Calculated properties

We ran r2SCAN on AlZn2AgS4 (I-42m, tetragonal) and found that its strongest infrared line is 431 cm-1, its strongest infrared line's intensity is 813 km/mol, its total infrared intensity is 2559 km/mol and its highest polar longitudinal frequency is 483 cm-1.
When CrMgO4 (Cmcm, orthorhombic) is calculated with r2SCAN, the strongest infrared line is 844 cm-1, the strongest infrared line's intensity is 986 km/mol, the total infrared intensity is 3730 km/mol and the highest polar longitudinal frequency is 1053 cm-1.
When C4H6FKN2O6S (P-1, triclinic) is calculated with r²SCAN+rVV10 and r²SCAN, the strongest infrared line is 3253 cm-1, the strongest infrared line's intensity is 1696 km/mol, the total infrared intensity is 10995 km/mol and the highest polar longitudinal frequency is 3639 cm-1.
We ran r²SCAN+rVV10 and r²SCAN on Al2CuAgTe4 (I-42m, tetragonal) and found that its strongest infrared line is 276 cm-1, its strongest infrared line's intensity is 1197 km/mol, its total infrared intensity is 1639 km/mol and its highest polar longitudinal frequency is 356 cm-1.